DFT results

Q: What does PBEsol give for Sc(Zr) in Zr₂Ag₃ in I4/mmm (1 in 10)?
A: The substitution energy E_sub is -0.21 eV.

Task: estimate the PBEsol result for the (001) face of monoclinic NaSbS₂ (14.2 Å film).
Answer: valence band maximum below the vacuum level 4.57 eV

Task: estimate the HSE06 result for Re(Al) (site 2 of 2) in D022 VAl₃ (1 in 27).
Answer: substitution energy E_sub 1.80 eV

Q: What does LDA give for a neutral H interstitial in MgGeP2O8 in C2/m (48-atom cell, from the pure elements) (remark: doubtful: it includes the strain energy of another functional's geometry)?
A: The E_f is 0.50 eV.